First-principles data

compound, theory, remark, result
"Pb₀.₅Ca₀.₅SnO₃–AgNbO₃ heterointerface, pseudomorphic on SrTiO₃(001)", a dielectric-dependent hybrid + SOC, -, Ev(Ca₀.₅Pb₀.₅SnO₃) - Ev(AgNbO₃) 0.066 eV; calculated Eg(Ca₀.₅Pb₀.₅SnO₃) 3.514 eV; calculated Eg(AgNbO₃) 2.178 eV
"Ba₀.₅Pb₀.₅Hf₀.₇₅Sn₀.₂₅O₃–SrHfO₃ heterointerface, pseudomorphic on BaSnO₃(001)", a dielectric-dependent hybrid + SOC, -, Ev(Ba₀.₅Pb₀.₅Hf₀.₇₅Sn₀.₂₅O₃) - Ev(SrHfO₃) 0.571 eV; calculated Eg(Ba₀.₅Pb₀.₅Hf₀.₇₅Sn₀.₂₅O₃) 4.511 eV; calculated Eg(SrHfO₃) 6.383 eV
"Mg₀.₁₂₅Cd₀.₂₅Zn₀.₆₂₅O–ZnO heterointerface, pseudomorphic on ZnO(0001)", HSE06 + SOC, this method failed a lab check: barrier for holes, Ev(Mg₀.₁₂₅Cd₀.₂₅Zn₀.₆₂₅O) - Ev(ZnO) 0.029 eV
"SrSnO₃–KSb₀.₂₅Ta₀.₇₅O₃ heterointerface, pseudomorphic on SrSnO₃(001)", a dielectric-dependent hybrid + SOC, -, Ev(SrSnO₃) - Ev(KTa₀.₇₅Sb₀.₂₅O₃) -0.291 eV; calculated Eg(SrSnO₃) 4.281 eV; calculated Eg(KTa₀.₇₅Sb₀.₂₅O₃) 3.977 eV